Simulation summary

Cu2As3P (P-1) / r2SCAN, of the electrons alone, at long wavelengths / refractive index (RI) 4.220 / linear birefringence 0.332
BeCd3Te4 (P-43m) / r2SCAN, of the electrons alone / refractive index (RI) 2.728 / linear birefringence 0.000